With r2SCAN+U, we obtain for HfTiO4 (space group P2/c) a volume per atom of 11.1 Å³ per atom.

With r2SCAN+U, scaled to measurement, we obtain for Cd₄B₆O₁₃ (space group I4̄3m, No. 217) an E_em(Mn²⁺) from r²SCAN+U of 2.25 eV.